Calculated properties

crystal & symmetry & system & theory & remark & result \\
\hline
HfZrO₄ & Pc & Ag substitutional on Hf, total magnetic moment 0 μB for q = -1 and 1 μB for q = -2 & HSE & such values missed their lab check & emission width at 0 K (electron capture at charge -1) 0.60 eV \\
polar orthorhombic (Pca21) HfO2 with Al on 6.25% of the cation sites and Ta on 6.25% of the cation sites & - & (001) film at 0% biaxial strain, one quasi-random Hf28Al2Ta2O64 cell, uniform polarization reversal with oxygen crossing the cation planes, through Pbcm & GGA-PBEsol & not checked against measurements & switching barrier 163.7 meV per formula unit; energy of the reversed state relative to the start, with the dopants left in place 2.7 meV per formula unit; spontaneous polarization (half the charge switched along c) 73.4 μC/cm² \\
reaction Ru(CH2CHCHCH2)(PhEt)* + O* → Ru(CH2CHCHCH)(PhEt)* + OH* on Ru(10-11) & - & PhEt: ethylbenzene & harmonic transition-state theory on rev-vdW-DF2 & this method missed its lab check on barriers; an adsorbate's ring lies on the surface, and has nearly left its metal & log10 of the forward rate constant in s⁻¹ (200 °C, per site at unit coverages) -1.9; log10 of the forward rate constant in s⁻¹ (300 °C, per site at unit coverages) 0.7; log10 of the forward rate constant in s⁻¹ (400 °C, per site at unit coverages) 2.6 \\
amorphous Ga-Zn mixed oxide with a molar Ga-to-Zn ratio of 1:5 & - & O atom (bonded to 1 Ga and 2 Zn; 3.33 Å from the defect) at an O vacancy holding one H (charge +1; as H on metal; the missing O was bonded to 1 Ga and 2 Zn; nearest metals Ga at 1.7 Å, Zn at 1.9 Å, Zn at 2.1 Å, Ga at 3.2 Å and Zn at 3.2 Å) & r²SCAN & such values missed their lab check; a learned potential made the glass & quadrupole coupling C_Q of ¹⁷O 4.75 MHz; field-gradient asymmetry η 0.34 \\
amorphous indium gallium zinc oxide with an atomic ratio of In:Ga:Zn = 3:1:2 & - & Ga atom (neighbours O at 1.80, 1.89 and 1.90 Å; H at 1.60 Å; nearest metal Zn at 3.05 Å; 1.6 Å from the defect) at an O vacancy holding one H (charge -1; as H on metal; the missing O was bonded to 3 In and 1 Ga; nearest metals In at 2.0 Å, Ga at 2.1 Å, In at 2.2 Å, In at 2.2 Å and Zn at 3.3 Å) & r²SCAN & not checked against measurements; a learned potential made the glass; it may ionize in a larger cell; metals trap two of the electrons, and in HSE06 such forms are almost never as stable as charge +1; without the cell's charged background, about 0.2 eV higher per unit of positive charge; with the core hole its sign may differ & initial-state Ga 1s binding-energy shift (relative to its element's mean in the defect-free film) 0.14 eV; initial-state Ga 1s binding-energy shift (relative to the same atom without the defect) 0.10 eV \\
(Na, Nb) co-substituted perovskite BaTiO₃ (2 Na on Ba sites and 2 Nb on Ti sites per 8 formula units) & - & single quasirandom atomic arrangement, relaxed to σij = 0 & GGA-PBEsol & not checked against measurements & energy relative to 0.75 perovskite BaTiO3 + 0.25 perovskite NaNbO3 55.7 meV per formula unit \\
α-cristobalite SiO2(101) with 4.9 single silanols per nm² & - & band of the free O-H stretch of hydrogen-bonded OH2 bonded to Mg (one mode per cell) at the reacting site before the step Mg-O-H* + Hf(NMe2)4 → Mg-O-Hf(NMe2)3* + HNMe2 (earlier: MgCp2 binds at O-H and loses Cp as CpH, then H2O replaces the grafted group's Cp with OH, releasing CpH), 1.6 nm² cell & GGA-PBEsol & such values missed their lab check in r2SCAN+rVV10; other bonds also changed, which the equation doesn't show & harmonic wavenumber 3741 cm-1 \\
amorphous In-Zn mixed oxide with a molar In-to-Zn ratio of 5:1 & - & In atom (bonded to 5 O at 2.04 to 2.22 Å), undefected host, quenched structure no. 3 & LAK on r²SCAN geometries & such values missed their lab check, which had only other elements; a learned potential made the glass & quadrupole coupling C_Q of ¹¹⁵In 238 MHz \\
HfSiO₄ in the amorphous state & - & reaction Si-O + CH3OH → Si-OCH3 + H-O of one molecule with one Si-O bond, site selected as typical, Si–O distance 1.62 Å, first shell of 4 O for the attacked Si and 2 Si for the leaving O, Si–O–Si = 133° & PBE0-D3(BJ) on r²SCAN+rVV10 geometries & the same calculation in r2SCAN+rVV10 missed its lab check on reaction energies; a learned potential made the glass; other bonds change too; the search is unsure in glasses with a metal & reaction energy (from the free gas and the empty glass, negative if favourable) 0.79 eV \\
bond-breaking attack by aqueous F⁻ on the Si–O bond of the Ga-silicate model cluster SiF₃–OGa(OH)₂(H₂O) & - & 3 extra explicit H2O, [etchant] = 1 M, associative pathway & r²SCAN-D4/SMD//B3LYP-D4 & this method missed its lab check; the metal has fewer neighbors than in many solids, so may react far more easily than its film; the metal may hold too few waters; forms with a further bridge, which can be much lower, were left out & Gibbs energy barrier at 25 °C (largest rise from the reactants or any minimum reached first) 29.6 kJ/mol; log10 of the Eyring rate per bond in s⁻¹ (25 °C, 1 mol/L of etchant) 7.6 \\
acid hydrolysis of the Si–O bond in the low-k organosilicate cluster model Si(CH₃)₂(OH)-OH by aqueous H₃O⁺ & - & 3 extra explicit H2O, [etchant] = 1 M, associative pathway & r²SCAN-D4/SMD//B3LYP-D4 & this method missed its lab check; the change with temperature is unreliable; probably too high, as the hydronium must stay beside the bond & log10 of the Eyring rate per bond in s⁻¹ (80 °C, 1 mol/L of etchant) 0.2; log10 of the Eyring rate per bond in s⁻¹ (160 °C, 1 mol/L of etchant) 0.8 \\
zinc-blende GaAs & - & complex formed by an As-on-Ga antisite and a Ga-on-As antisite, charge +1, spin 1/2, about Cs symmetry, nucleus: As with 3 As at 2.47 Å and 1 Ga at 2.52 Å, part of the defect, 2.52 Å from the atom with the most spin & HSE & probably depends on the cell's size; sensitive to the k-mesh & quadrupole coupling eQVzz/h of ⁷⁵As -121 MHz; field-gradient asymmetry η 0.06; net spin on the atom (in its Voronoi cell) 0.004 electrons; net s spin on the atom (in its PAW sphere) -0.002 electrons; net p spin on the atom (in its PAW sphere) -0.005 electrons; net d spin on the atom (in its PAW sphere) 0.002 electrons \\
Ir(CH₂CHCH₂)(CO)₃* dissociation into Ir(CO)₃* and CH₂CHCH₂* on H-precovered Ir(211) (5.5 H/nm²) & - & A = 1.82 nm² & harmonic transition-state theory on RPBE//rev-vdW-DF2 & an adsorbed state may be short-lived; it may split as it lands; the barrier may be far too high, as the path may not begin at the reactant's lowest pose; may be too fast, as any rise to the separated fragments isn't counted & log10 of the forward rate constant in s⁻¹ (200 °C) 3.2; log10 of the forward rate constant in s⁻¹ (300 °C) 4.8; log10 of the forward rate constant in s⁻¹ (400 °C) 5.9 \\
clean (110) face of SnO₂ in the rutile structure & - & F atom (in C5HF6O2; bonded to C; one of 6 alike) of reacted hexafluoroacetylacetone (enol) (split into C5HF6O2 (on Sn) and H (on O)), adsorption density 0.78 nm⁻² & r²SCAN+rVV10 & other products may be lower & bond length F-C 1.35 Å; height above the adsorbate-free surface's top heavy atom 3.3 Å \\
amorphous In-Ga oxide (In:Ga = 1:2) & - & Ga atom (bonded to 5 O; 2.46 Å from the defect) at interstitial H (charge -1; as H on metal; nearest metals Ga at 1.7 Å, In at 2.1 Å, Ga at 2.5 Å, Ga at 3.1 Å and Ga at 3.4 Å) & r²SCAN & such values missed their lab check; a learned potential made the glass; usually not the lowest form at this charge & quadrupole coupling C_Q of ⁷¹Ga 22.5 MHz; field-gradient asymmetry η 0.88 \\
H₃O⁺-mediated Ge–O bond hydrolysis in GeH(SiH₃)₂–OH (SiGe cluster model) in aqueous solution & - & 3 extra explicit H2O, [etchant] = 1 M, associative pathway & PBE0-D3(BJ)/SMD//B3LYP-D4 & this method missed its lab check & Gibbs energy of the reactant complex relative to the separated reactants (25 °C) 16.7 kJ/mol; Gibbs energy of the intermediate relative to the separated reactants (adduct, 25 °C) 27.4 kJ/mol; Gibbs energy of the second transition state relative to the separated reactants (Ge-O breaks and H transfer, 25 °C) 26.3 kJ/mol; Gibbs energy of the product complex relative to the separated reactants (25 °C) 16.5 kJ/mol \\
initially clean buckled-dimer Si(100)-p(2×2) with 10.2 Cl atoms added per nm² & - & one impact of a neutral 25 eV Kr atom, along the normal, straight-in line passing 1.55 Å from Cl (z = −0.7 Å) and 1.81 Å from Cl (z = −1.9 Å), z from the top, slab at 0 K & r²SCAN molecular dynamics & not checked against measurements; one trajectory, not a mean & kinetic energy of the reflected Kr 2.03 eV; share of its energy that the reflected Kr keeps 8.1 %; exit angle of the reflected Kr (from the normal) 14 degrees; scattering angle of the reflected Kr (from its incident direction) 166 degrees \\
the aqueous oxidation of the Si-Si bond of SiF3-SiH2PH2 (a cluster model of phosphorus-doped silicon) by HO2⁻ & - & 3 further explicit waters, etchant at 1 mol/L, multistep oxidation & ωB97M-V/C-PCM//B3LYP-D4 & this method missed its lab check; no saddle was found, so a constrained structure stands in for it & Gibbs energy of the first transition state relative to the separated reactants (Si-O forms, 25 °C) 25.4 kJ/mol \\
reaction HfI₄(g) + SiCl₄(g) + 4 H₂(g) → HfSi(s) + 4 HCl(g) + 4 HI(g) & - & - & optB88-vdW//rev-vdW-DF2 & this method missed its lab check, putting depositions too far uphill & electronic reaction energy 6.84 eV; reaction free energy with each gas at 1 bar (200 °C) 5.27 eV; reaction free energy with each gas at 1 bar (300 °C) 4.97 eV; reaction free energy with each gas at 1 bar (400 °C) 4.66 eV \\
rutile GeO₂ & - & Co substitutional on Ge, N↑ − N↓ equivalent to 0 μB at q = -1 and 1 μB at q = -2, higher-lying local minimum at q = -2 & HSE & a lower electronic state was found; a real capture probably passes through an excited state; such barriers missed their lab check, and real ones can be far lower & classical capture barrier from the configuration-coordinate curves (electron capture at charge -1) 0.27 eV; Marcus capture barrier (electron capture at charge -1) 0.27 eV; classical capture barrier from the configuration-coordinate curves (hole capture at charge -2) 1.77 eV; Marcus capture barrier (hole capture at charge -2) 1.63 eV \\
gaseous AlMe(iBu) & - & name: isobutyl(methyl)aluminium & G0W0@ωB97X-D3(BJ)//ωB97X-D3(BJ) & not checked against measurements & binding energy of occupied level 13 (counted from the highest, with levels of like energy grouped) 15.8 eV; binding energy of occupied level 14 (counted from the highest, with levels of like energy grouped) 18.5 eV; binding energy of occupied level 15 (counted from the highest, with levels of like energy grouped) 21.7 eV; binding energy of occupied level 16 (counted from the highest, with levels of like energy grouped) 22.2 eV; binding energy of occupied level 17 (counted from the highest, with levels of like energy grouped) 25.2 eV \\
Ru₂Al₃ & I4/mmm & Cr diffusion by exchange with a vacancy, Al-site substitutional–vacancy pair, vacancy also on the Al site & optB86b-vdW on r²SCAN geometries & not checked against measurements & solute-vacancy binding energy (positive if they attract) 0.27 eV \\
F_i in amorphous In₂O₃ & - & site where it relaxes to a fluoride ion in the -1 charge state, d(F–In) = 2.29, 2.29, 2.56 Å, EF = EC, μ_F = ½E(F₂) & HISS & a learned potential made the glass; not checked against measurements; one site in one model & formation energy (charge -1) -3.70 eV \\
aqueous cleavage of the Si-H bond of SiH(NH2)2-H (a cluster model of hydrogen-rich nitride or polysilazane) by water & - & alt. to lowest path found, associative mechanism, pure H₂O, 3 additional explicit H₂O & r²SCAN-D4/SMD//B3LYP-D4 & this method missed its lab check & Gibbs energy barrier at 25 °C (largest rise from the reactants or any minimum reached first) 66.7 kJ/mol \\